We ran optB88-vdW//rev-vdW-DF2 on SiHF2* on Mo(111) (remark: the same calculation in rev-vdW-DF2 missed its lab check) and found that its formation energy E_f with respect to gaseous HF, SiH4 and H2 is -4.51 eV.
When an O atom (bonded to 3 In and 1 Zn; to 2 In and 2 Zn without the defect; 2.52 Å from the defect) at an O vacancy holding one H (charge -1; as H on metal; the missing O was bonded to 3 In and 1 Zn; nearest metals In at 1.8 Å, In at 2.0 Å, Zn at 2.1 Å, In at 3.2 Å and In at 3.4 Å) in amorphous In-Zn-O with In:Zn = 2:1 is calculated with r²SCAN (remark: such values missed their lab check; a learned potential made the glass; it may ionize in a larger cell; metals trap two of the electrons, and in HSE06 such forms are almost never as stable as charge +1; includes a lasting rearrangement of the glass), the nuclear quadrupole coupling constant C_Q of ¹⁷O is 2.91 MHz and the EFG tensor asymmetry is 0.19.